{"compound": "gaseous ZrClBr", "system": "name: bromochlorozirconium", "method": "r2SCAN-D4//ωB97X-D3(BJ)", "remark": "not checked against measurements", "adiabatic ionization energy [eV]": 7.15, "vertical electron affinity [eV]": 1.26}
{"compound": "cleavage of the Si–O bond by HF in water for the Si(OH)₃-OSi(OSiH₃)₃ cluster model of SiO₂", "system": "3 added explicit waters, c(etchant) = 1 mol/L, associative path instead of the lowest path located", "method": "LC-ωPBE-D3(BJ)/SMD//B3LYP-D4", "remark": "this method missed its lab check", "Gibbs energy barrier at 25 °C (largest rise from the reactants or any minimum reached first) [kJ/mol]": 63.8}
{"compound": "low-density non-crystalline InGaZnO₄ (mass density 4.75 g/cm³)", "system": "Zn atom (bonded to 4 O; 3.70 Å from the defect) at an O vacancy (charge +2; the missing O was bonded to 2 In and 2 Zn; nearest metals Zn at 1.9 Å, Zn at 2.3 Å, In at 2.3 Å, In at 3.0 Å and Zn at 3.3 Å)", "method": "LAK on r2SCAN geometries", "remark": "such values missed their lab check; a learned potential made the glass; the structure isn't a minimum in HSE06; includes a lasting rearrangement of the glass", "quadrupole coupling C_Q of ⁶⁷Zn [MHz]": 24.9}
{"compound": "(2×2)-O_hcp/Ru(0001) at θ_O = 0.25", "system": "Zr atom (bonded to 4 N, and to O and Ru of the surface) of intact adsorbed Zr(NMe2)4, coverage = 0.99/nm2", "method": "PBEsol ΔSCF on r2SCAN+rVV10 geometries", "remark": "its lab check passed, but had no case like this; its calibration, in a metal, may not carry over; less sure for a transition metal in a compound", "core-level Zr 3d5/2 binding energy (from the Fermi level, calibrated to one measured line) [eV]": 179.95}
{"compound": "H-passivated Si(100)-2×1 with each dimer atom bonded to one H", "system": "reaction Ru(chd)(CO)3 → Ru(chd)(CO)2* + CO (Ru(chd)(CO)3 = tricarbonyl(1,3-cyclohexadiene)ruthenium), 1.18 nm² supercell", "method": "rev-vdW-DF2//r2SCAN+rVV10", "remark": "r2SCAN+rVV10 missed its lab check on barriers", "activation barrier (from the adsorbed state) [eV]": 1.46, "transition-state energy (relative to the separated reactants) [eV]": 1.00}
{"compound": "WSe₂ (3 layers, stacked AbA BcB CaC)", "system": "bottom-up stacking notation, uppercase anions", "method": "r2SCAN+rVV10", "spacing between the facing atomic planes of layers 1 and 2 (from the bottom) [Å]": 3.282, "spacing between the facing atomic planes of layers 2 and 3 (from the bottom) [Å]": 3.282}
{"compound": "rutile-phase TiO₂ containing 1 Be and 2 Sb in place of Ti atoms per 8 formula units", "system": "lowest-energy arrangement identified, zero stress, space group P1, ideal rutile cell setting with a ≤ b", "method": "PBEsol", "remark": "not checked against measurements; the rutile cell is partly reconstructed; the cell is polar, so this may be a frozen ferroelectric's response; undoped rutile TiO2 comes out much too soft; includes local shifts around the defects", "ionic polarization from formal charges [μC/cm²]": 29.4}
{"compound": "V_O in a-In-Ga-O (In:Ga = 1:5)", "system": "number of atoms: 180, sample index: 6", "method": "HISS", "remark": "a learned potential made the glass; not checked against measurements; corrected for the glass's own relaxation", "transition level below conduction band (+2/0, between each charge's most stable site) [eV]": 0.57}
{"compound": "amorphous Al2O3 with 7.2 OH per nm²", "system": "H2 adsorbed on a full inhibitor layer of aniline (bound by aniline + OH* → C6H6N* + H2O; 4.5 per nm²), 1.11 nm² cell", "method": "r2SCAN+rVV10", "remark": "one patch of a glass that a learned potential made; the slab has a lower form", "change in the cell's dipole moment on adsorption (positive if its positive end points outward) [e Å]": 0.00, "zero-point correction to the adsorption energy [eV]": 0.09, "harmonic entropy of adsorption (250 °C, 1 bar) [J/(mol K)]": -94}
{"compound": "Sn occupying a single Si vacancy 4.2 Å below the MnP-type RhSi(011) surface with Si termination", "system": "lattice constants ordered b < a < c", "method": "rev-vdW-DF2", "height of Sn above the clean surface's top atoms [Å]": -4.20, "displacement of Sn from the lattice site [Å]": 0.20, "distance from Sn to the nearest Rh [Å]": 2.57, "distance from Sn to the nearest Si [Å]": 2.79, "Bader charge of Sn [e]": 0.71, "largest displacement of a host atom [Å]": 0.36}
{"compound": "removal of GeH₃ from gaseous Si(GeH₃)Cl₃ to leave SiCl₃", "method": "B2GP-PLYP-D3(BJ)//ωB97X-D3(BJ)", "remark": "not checked against measurements", "bond dissociation energy at 0 K [eV]": 3.19}
{"compound": "Zr₃O", "space_group": "R3̄c, no. 167", "method": "optB88-vdW//rev-vdW-DF2", "remark": "not checked against measurements", "formation energy [eV per atom]": -1.5}
{"compound": "Ga-doped polar orthorhombic HfO₂ (Pca2₁) with Ga on 18.8% of cation sites and charge-compensating vacancies on 4.69% of O sites", "system": "no applied stress, one quasirandom Hf₂₆Ga₆O₆₁ supercell, single-domain homogeneous reversal, Pbcm-mediated, O crossing from one side of the cation planes to the other", "method": "LDA", "remark": "not checked against measurements", "switching barrier [meV per formula unit]": 155.8, "energy of the reversed state relative to the start, with the dopants left in place [meV per formula unit]": 8.7, "spontaneous polarization (half the charge switched along c) [μC/cm²]": 82.7}
{"compound": "a-In–Ga–Zn–O with cation ratio In:Ga:Zn = 1:1:4", "system": "O atom (bonded to 1 In, 1 Ga and 1 Zn; to 1 In, 1 Ga and 2 Zn without the defect; 3.53 Å from the defect) at interstitial H (charge +1; as a hydroxyl; nearest metals Ga at 2.5 Å, Zn at 2.5 Å, Zn at 2.5 Å, Zn at 2.6 Å and Zn at 2.9 Å)", "method": "HSE06 on r2SCAN geometries", "remark": "such values missed their lab check; a learned potential made the glass; the sign means little, as η is near 1", "quadrupole coupling C_Q of ¹⁷O [MHz]": 3.12}
{"compound": "baddeleyite (zirconium oxide)", "system": "vacancy–fluorine complex (VZr–FO), lowest formation energy configuration for each q", "method": "r2SCAN", "remark": "not checked against measurements", "lowest principal value of the elastic dipole (positive if it expands the crystal) (charge -3, Fermi level at the valence band top) [eV]": 3.5, "middle principal value of the elastic dipole (positive if it expands the crystal) (charge -3, Fermi level at the valence band top) [eV]": 4.1, "highest principal value of the elastic dipole (positive if it expands the crystal) (charge -3, Fermi level at the valence band top) [eV]": 16.3}
{"compound": "copper", "space_group": "Fm3̄m, no. 225", "system": "Zn_Cu at the (111) CTB", "method": "r2SCAN", "remark": "not checked against measurements", "segregation energy (on the site nearest the fault plane, negative if bound) [eV]": -0.023}
{"compound": "N on O's site in amorphous In-Ga-Zn oxide (In:Ga:Zn = 2:3:1)", "system": "at an O site originally bonded to Ga at 1.83 Å, Ga at 1.87 Å, In at 2.16 Å", "method": "HISS", "remark": "a learned potential made the glass; not checked against measurements, and a related check on crystals missed; one site in one model", "transition level below conduction band (+1/-1) [eV]": 1.57, "transition level above valence band (+1/-1) [eV]": 1.87}
{"compound": "the gas-phase ion-pair formation e⁻ + RuCl(NH2) → RuCl⁺ + NH2⁻ + e⁻", "method": "ωB97M-V//ωB97X-D3(BJ)", "remark": "not checked against measurements", "thermochemical threshold energy at 0 K [eV]": 10.54}
{"compound": "W(110) with a terrace Cl density of 3.5 per nm²", "system": "etch step *WO2Cl + *Cl → WO2Cl2(g) (the W is an adatom, and takes Cl from the terrace), 1.13 nm² surface cell", "method": "r2SCAN+rVV10", "remark": "not checked against measurements", "activation barrier [eV]": 0.50, "reverse barrier (from the adsorbed products) [eV]": 0.08, "overall barrier (largest rise from any state to a later one, desorption included) [eV]": 5.21}
{"compound": "threefold-coordinated N with a dangling bond (bonded to three Ga) near SiO₂/Al₀.₂₅Ga₀.₇₅N interfaces on polar Al₀.₂₅Ga₀.₇₅N faces", "system": "1.0 Å into the Al0.25Ga0.75N from interface 2, the N face, (000-1), of Al0.25Ga0.75N against SiO2, total charge +1, reaction: N-H + H on an anion → bare N + H2", "method": "r2SCAN", "remark": "one path at one site in one model; not checked against measurements", "energy of the initial state relative to the neutral dangling bond alone, H2 in the gas and a hole at the valence edge of Al0.25Ga0.75N [eV]": -4.29}
{"compound": "an isolated pair of neutral Ar and Te atoms", "system": "lowest electronic state found, relative to the separate atoms", "method": "scalar-relativistic PBE0", "remark": "not checked against measurements", "interaction energy (2 Å apart) [eV]": 3.741, "interaction energy (2.2 Å apart) [eV]": 2.053, "interaction energy (2.4 Å apart) [eV]": 1.397, "interaction energy (2.6 Å apart) [eV]": 0.892, "interaction energy (2.8 Å apart) [eV]": 0.461, "interaction energy (3 Å apart) [eV]": 0.231}
{"compound": "adsorbate-free Si(001)-(2×1)", "system": "reaction GeH4(g) → GeH3* + H* (dissociative adsorption; GeH3 goes to the Ga atom and H to the Si atom) at the two atoms of one dimer (bare Si and bare Ga), 2.36 nm² surface cell", "method": "r2SCAN+rVV10", "zero-point correction to the activation barrier (from the adsorbed state) [eV]": -0.13, "zero-point correction to the transition-state energy (relative to the separated reactants) [eV]": -0.10, "zero-point correction to the adsorption energy before reaction [eV]": 0.03, "zero-point correction to the reaction energy (from the separated reactants to the product) [eV]": 0.02}
{"compound": "Fe–Y pair (neutral atoms, isolated)", "system": "lowest-lying state found, rV(r)/(Z_1Z_2) in atomic units", "method": "scalar-relativistic r2SCAN", "remark": "not checked against measurements", "screening function (0.6 Å apart)": 0.0380, "screening function (0.7 Å apart)": 0.0253, "screening function (0.8 Å apart)": 0.0161, "screening function (0.9 Å apart)": 0.0103, "screening function (1 Å apart)": 0.00669, "screening function (1.1 Å apart)": 0.00432}
{"compound": "aqueous equilibrium [WO3(OH)]⁻ + C6H6O2 ⇌ [WO2(C6H4O2)(OH)(H2O)]⁻", "system": "ligand, in any protonation state: catecholate", "method": "ωB97M-V/C-PCM//B3LYP-D4 with no outer waters", "remark": "not checked against measurements, and ωB97M-V/SMD's mean absolute error on binding constants is 8.1 log units", "log10 of the equilibrium constant at 25 °C": 6.9}
{"compound": "Sc₃Cu₄Ge₄", "space_group": "Immm, no. 71", "system": "r2SCAN-optimized geometry with lattice parameters a < b < c", "method": "LAK", "product ρλ of resistivity and mean free path (constant mean free path, along a) [×10⁻¹⁶ Ω m²]": 23.1, "product ρλ of resistivity and mean free path (constant mean free path, along b) [×10⁻¹⁶ Ω m²]": 26.8, "product ρλ of resistivity and mean free path (constant mean free path, along c) [×10⁻¹⁶ Ω m²]": 47.8, "product ρλ of resistivity and mean free path (constant mean free path, from the conductivity's mean over directions) [×10⁻¹⁶ Ω m²]": 29.6}
{"compound": "reaction Ti(N(CH3)2)Cp(NH)* → Ti(HN(CH3)2)CpN* on N/Ti-terminated TiN(100)", "method": "r2SCAN+rVV10//rev-vdW-DF2", "remark": "this method puts whole depositions too far uphill", "reaction energy (each species adsorbed separately) [eV]": 1.71}
{"compound": "gaseous In(CH2SiMe3)Cl2", "system": "name: dichloro(trimethylsilylmethyl)indium", "method": "binary-encounter-Bethe (BEB) theory on Hartree-Fock orbitals with an ωB97M-V threshold", "remark": "not checked against measurements", "total electron-impact ionization cross section at 10 eV [Å²]": 0.00699, "total electron-impact ionization cross section at 12 eV [Å²]": 0.300, "total electron-impact ionization cross section at 15 eV [Å²]": 2.60, "total electron-impact ionization cross section at 20 eV [Å²]": 8.17, "total electron-impact ionization cross section at 30 eV [Å²]": 15.8, "total electron-impact ionization cross section at 50 eV [Å²]": 22.2}
{"compound": "a free-standing (100) film of 8 cation layers cut from tetragonal (P42/nmc) HfO2", "system": "indexed on a 3.6 × 3.6 × 5.2 Å cell, with 3 NH3 taken up on each face per 37 Å² cell", "method": "r2SCAN+rVV10", "remark": "not checked against measurements; some molecules are loosely bound and turn easily; sensitive to the arrangement of H", "mean bond length in cation layer 1 (counted from the face with the higher vacuum level) [Å]": 2.130, "mean bond length in cation layer 2 (counted from the face with the higher vacuum level) [Å]": 2.153, "mean bond length in cation layer 3 (counted from the face with the higher vacuum level) [Å]": 2.146, "mean bond length in cation layer 4 (counted from the face with the higher vacuum level) [Å]": 2.144, "mean bond length in cation layer 5 (counted from the face with the higher vacuum level) [Å]": 2.145, "mean bond length in cation layer 6 (counted from the face with the higher vacuum level) [Å]": 2.138}
{"compound": "polar orthorhombic (Pca21) HfO2 with Gd on 3.12% of the cation sites, Sc on 3.12% of the cation sites and compensating vacancies on 1.56% of the O sites", "system": "stress-free, one quasi-random Hf30GdScO63 cell, uniform polarization reversal through the tetragonal structure", "method": "HSE06 on r2SCAN+rVV10 geometries", "remark": "4f levels left out", "computed band gap (at the transition state) [eV]": 5.5}
{"compound": "La-substituted wurtzite AlN (16.7% cation-site substitution)", "system": "(0001)-oriented film at 0% biaxial strain, single Al₄₀La₈N₄₈ special quasirandom structure", "method": "LDA", "remark": "not checked against measurements", "static permittivity perpendicular to c (at fixed strain)": 11.71, "static permittivity along c (at fixed strain)": 13.69}
{"compound": "substitutional silicon defect (Si_C) near the SiO₂-on-SiC interface (4H polytype, (112̄0) plane)", "system": "in 4H-SiC, 3.7 Å from interface 2, site coordinated by 4 Si", "method": "r2SCAN", "remark": "one site in one model; shallow levels aren't counted; includes a wider rearrangement of the stack; its depth differs with its charge", "stable charge with the Fermi level at the VBM of 4H-SiC [e]": 4, "stable charge with the Fermi level at the CBM of 4H-SiC [e]": 0.00}
{"compound": "body-centered cubic niobium metal", "system": "gold substitutional (AuNb)", "method": "PBEsol", "remark": "this method makes the host too soft in shear; this method missed its lab check", "change in formation energy at a hydrostatic volume change of -1.5% [meV]": -30, "change in formation energy at a hydrostatic volume change of +1.5% [meV]": 29, "change in formation energy at -2% biaxial strain in the (110) plane [meV]": -2, "change in formation energy at +2% biaxial strain in the (110) plane [meV]": 56, "change in formation energy at -1% strain under uniaxial stress along [100] [meV]": -7, "change in formation energy at +1% strain under uniaxial stress along [100] [meV]": 5}